Computed values

zinc-blende CdTe (space group F-43m) by r2SCAN+rVV10 -> one-dimensional rms displacement of Cd atoms at 0 K 0.049 Å, one-dimensional rms displacement of Te atoms at 0 K 0.043 Å
Ba2ZnAs2 (space group Ibam) by r2SCAN+rVV10 -> one-dimensional rms displacement of Ba atoms at 0 K 0.041 Å, one-dimensional rms displacement of Zn atoms at 0 K 0.047 Å, one-dimensional rms displacement of As atoms at 0 K 0.045 Å
Ni2GeO4 (space group Fd-3m) by r2SCAN+U -> one-dimensional rms displacement of Ni atoms at 0 K 0.038 Å, one-dimensional rms displacement of Ge atoms at 0 K 0.033 Å, one-dimensional rms displacement of O atoms at 0 K 0.051 Å
tetragonal As1 Ca1 Rb1 (space group P4/nmm) by r2SCAN+rVV10 -> one-dimensional rms displacement of Rb atoms at 0 K 0.061 Å, one-dimensional rms displacement of Ca atoms at 0 K 0.053 Å, one-dimensional rms displacement of As atoms at 0 K 0.048 Å